amorphous phase of In-Ga-Zn-O with 1:1:2 cation stoichiometry, O atom (bonded to 1 In, 2 Ga and 1 Zn at 1.89 to 2.29 Å), pristine, quenched model 1
functional: r²SCAN with semicore states
remark: such values missed their lab check; a learned potential made the glass
¹⁷O C_Q: -4.37 MHz

wurtzite AlN with Be on 12.5% of the cation sites and Si on 12.5% of the cation sites, stress-free, one quasi-random Al36Be6Si6N48 cell, uniform polarization reversal through the layered hexagonal structure
functional: DFT (PBEsol)
remark: the same calculation in r2SCAN+rVV10 missed its lab check; real films switch at far lower fields
homogeneous-switching coercive field from the path's steepest slope, forward: 29.4 MV/cm
intrinsic coercive field from the maximum slope of the switching path, backward: 29.0 MV/cm

gas-phase reaction Sn(NH2)4 → Sn(NH2)3 + NH2
functional: PBE0-D3(BJ)
Sn-N bond length to the leaving ligand in the reactant: 2.022 Å
cumulative Wiberg-Mayer bond order of the leaving ligand to the remaining fragment: 0.82
relaxed force constant of the bond that breaks: 267 N/m
q_Bader(LG), reactant (LG = leaving group): -0.54 e
De (frozen fragment geometries): 330 kJ mol⁻¹

transition state in the aqueous oxidation of the Si-Si bond of Si(OH)3-SiH3 (a cluster model of silicon) by HOCl, 3 further explicit waters, etchant at 1 mol/L, one-step oxidation; at this point: 2 Si-O bonds form, Si-Si breaks, O-Cl breaks and 3 H transfers
functional: B3LYP-D4/C-PCM
internuclear distance of the scissile Si–Si bond to the leaving group: 2.364 Å
magnitude of the imaginary vibrational frequency: 520 1/cm
Si-O distance (forming bond): 2.027 Å
angle between the incoming and leaving groups at the reaction center: 81 °